DFT results

According to r2SCAN on HSE06 geometries, Cd on Ga's site next to Zn on Ga's site in wurtzite GaN (P63mc) (charge 0, spin 1, about C1 symmetry, nucleus: Ga with 4 N at 1.94 to 1.95 Å, 4.77 Å from the atom with the most spin) (remark: the isotropic part lacks core polarization; in a test radical the isotropic part was over 25% off the all-electron value) has an isotropic hyperfine parameter a(⁶⁹Ga) of -29.7 MHz and a ⁶⁹Ga anisotropic hyperfine parameter b (A∥ = a + 2b) of 0.50 MHz.